bare Ir(111) surface, Cl atom (bonded to 3 Ir of the surface) of the adsorbed product of the step HfCl4 → HfCl3* + Cl*, areal coverage of 0.98 per square nanometer
functional: RPBE ΔSCF on r²SCAN+rVV10 geometries
remark: its lab check passed, but had no case like this; the product may have lower forms
Cl 2p3/2 BE (vs. EF, one-point calibration to experiment): 198.83 eV